Computed values

We ran r2SCAN on the 13 non-hydroxyl O atoms (those within 4 Å of the defect) at interstitial H (charge -1; as a hydroxyl; nearest metals Zn at 2.6 Å, Ga at 2.6 Å, Zn at 2.7 Å, Zn at 2.8 Å and Ga at 2.9 Å) in a-Ga-Zn-O (cation ratio Ga:Zn = 1:1) (remark: not checked against measurements; a learned potential made the glass; metals trap two of the electrons; without the cell's charged background, about 0.2 eV higher per unit of positive charge) and found that its mean O 1s ΔBE (initial state, same atoms, defective minus defect-free) is -0.14 eV.
When the 12 O atoms (those within 4 Å of the defect) at interstitial H (charge -1; as H on metal; nearest metals Zn at 1.8 Å, In at 1.9 Å, Zn at 2.3 Å, Zn at 2.9 Å and In at 3.5 Å) in amorphous In-Zn oxide (In:Zn = 2:1) is calculated with r2SCAN (remark: not checked against measurements; a learned potential made the glass; usually not the lowest form at this charge; without the cell's charged background, about 0.2 eV higher per unit of positive charge), the mean O 1s ΔBE (initial state, same atoms, defective minus defect-free) is -0.06 eV.
When the 13 O atoms (those within 4 Å of the defect) at an O vacancy holding one H (charge -1; as H on metal; the missing O was bonded to 1 Ga and 3 Zn; nearest metals Zn at 1.8 Å, Zn at 1.9 Å, Zn at 1.9 Å, Ga at 2.3 Å and Zn at 3.2 Å) in a-Ga-Zn-O (cation ratio Ga:Zn = 1:2) is calculated with r2SCAN (remark: not checked against measurements; a learned potential made the glass; metals trap two of the electrons, and in HSE06 such forms are almost never as stable as charge +1; without the cell's charged background, about 0.2 eV higher per unit of positive charge), the mean O 1s ΔBE (initial state, same atoms, defective minus defect-free) is -0.17 eV.
We ran r2SCAN on the 13 O atoms (those within 4 Å of the defect) at an O vacancy (charge 0; the missing O was bonded to 4 In; nearest metals In at 1.8 Å, In at 1.9 Å, In at 2.3 Å, In at 2.8 Å and Zn at 3.8 Å) in amorphous In-Ga-Zn oxide (In:Ga:Zn = 3:1:1) (remark: not checked against measurements; a learned potential made the glass; the structure isn't a minimum in HSE06; includes a lasting rearrangement of the glass) and found that its mean O 1s ΔBE (initial state, same atoms, defective minus defect-free) is -0.04 eV.
When the 14 non-hydroxyl O atoms (those within 4 Å of the defect) at interstitial H (charge +1; as a hydroxyl; nearest metals Zn at 2.3 Å, Ga at 2.4 Å, Zn at 2.5 Å, Ga at 2.7 Å and Ga at 3.2 Å) in a-Ga-Zn-O (cation ratio Ga:Zn = 2:1) is calculated with r2SCAN (remark: not checked against measurements; a learned potential made the glass; includes a lasting rearrangement of the glass; without the cell's charged background, about 0.2 eV higher per unit of positive charge), the mean O 1s ΔBE (initial state, same atoms, defective minus defect-free) is 0.07 eV.
When the 13 non-hydroxyl O atoms (those within 4 Å of the defect) at interstitial H (charge +1; as a hydroxyl; nearest metals Zn at 2.4 Å, Zn at 2.4 Å, Zn at 2.5 Å, In at 2.8 Å and Ga at 2.8 Å) in a-In–Ga–Zn–O with cation ratio In:Ga:Zn = 1:3:6 is calculated with r2SCAN (remark: not checked against measurements; a learned potential made the glass; includes a lasting rearrangement of the glass; without the cell's charged background, about 0.2 eV higher per unit of positive charge), the mean O 1s ΔBE (initial state, same atoms, defective minus defect-free) is 0.11 eV.
When the 14 non-hydroxyl O atoms (those within 4 Å of the defect) at two interstitial H from a split H2 (charge 0; as one H on metal and a hydroxyl; the metals nearest to either H are Zn at 1.6 Å, Zn at 2.4 Å, Zn at 2.5 Å, In at 2.6 Å and In at 2.7 Å) in a-In-Zn-O (cation ratio In:Zn = 1:5) is calculated with r2SCAN (remark: not checked against measurements; a learned potential made the glass; includes a lasting rearrangement of the glass), the mean O 1s ΔBE (initial state, same atoms, defective minus defect-free) is 0.02 eV.
When the 12 non-hydroxyl O atoms (those within 4 Å of the defect) at interstitial H (charge +1; as a hydroxyl; nearest metals Ga at 2.5 Å, In at 2.6 Å, In at 2.9 Å, In at 3.0 Å and In at 3.1 Å) in a-In-Ga-O (cation ratio In:Ga = 3:1) is calculated with r2SCAN (remark: not checked against measurements; a learned potential made the glass; without the cell's charged background, about 0.2 eV higher per unit of positive charge), the mean O 1s ΔBE (initial state, same atoms, defective minus defect-free) is 0.12 eV.
When the 10 O atoms (those within 4 Å of the defect) at an O vacancy (charge 0; the missing O was bonded to 2 In and 1 Ga; nearest metals In at 1.6 Å, Ga at 1.7 Å, In at 2.4 Å, Zn at 3.3 Å and In at 3.6 Å) in amorphous In-Ga-Zn oxide (In:Ga:Zn = 5:1:6) is calculated with r2SCAN (remark: not checked against measurements; a learned potential made the glass; it may ionize in a larger cell), the mean O 1s ΔBE (initial state, same atoms, defective minus defect-free) is -0.06 eV.
We ran r2SCAN on the 13 O atoms (those within 4 Å of the defect) at an O vacancy holding two H (charge 0; as two H on metals; the missing O was bonded to 2 Ga and 1 Zn; nearest metals Ga at 1.8 Å, Zn at 2.0 Å, Ga at 2.8 Å, Zn at 3.2 Å and Zn at 3.3 Å) in a-Ga-Zn-O (cation ratio Ga:Zn = 1:5) (remark: not checked against measurements; a learned potential made the glass; includes a lasting rearrangement of the glass) and found that its mean O 1s ΔBE (initial state, same atoms, defective minus defect-free) is 0.10 eV.
We ran r2SCAN on the 12 O atoms (those within 4 Å of the defect) at interstitial H (charge -1; as H on metal; nearest metals In at 1.8 Å, In at 2.0 Å, Ga at 2.8 Å, Ga at 2.8 Å and In at 3.2 Å) in a-In-Ga-O (cation ratio In:Ga = 1:5) (remark: not checked against measurements; a learned potential made the glass; usually not the lowest form at this charge; includes a lasting rearrangement of the glass; without the cell's charged background, about 0.2 eV higher per unit of positive charge) and found that its mean O 1s ΔBE (initial state, same atoms, defective minus defect-free) is -0.06 eV.
We ran r2SCAN on the 12 O atoms (those within 4 Å of the defect) at interstitial H (charge -1; as H on metal; nearest metals Ga at 1.5 Å, Zn at 2.0 Å, Ga at 3.0 Å, Ga at 3.3 Å and Ga at 3.3 Å) in a-Ga-Zn-O (cation ratio Ga:Zn = 5:1) (remark: not checked against measurements; a learned potential made the glass; usually not the lowest form at this charge; includes a lasting rearrangement of the glass; without the cell's charged background, about 0.2 eV higher per unit of positive charge) and found that its mean O 1s ΔBE (initial state, same atoms, defective minus defect-free) is -0.04 eV.
When the 13 O atoms (those within 4 Å of the defect) at an O vacancy holding one H (charge -1; as H on metal; the missing O was bonded to 3 In and 1 Zn; nearest metals In at 2.0 Å, In at 2.0 Å, Zn at 2.3 Å, In at 2.5 Å and In at 3.7 Å) in a-In–Ga–Zn–O with cation ratio In:Ga:Zn = 5:1:3 is calculated with r2SCAN (remark: not checked against measurements; a learned potential made the glass; it may ionize in a larger cell; metals trap two of the electrons, and in HSE06 such forms are almost never as stable as charge +1; without the cell's charged background, about 0.2 eV higher per unit of positive charge), the mean O 1s ΔBE (initial state, same atoms, defective minus defect-free) is -0.09 eV.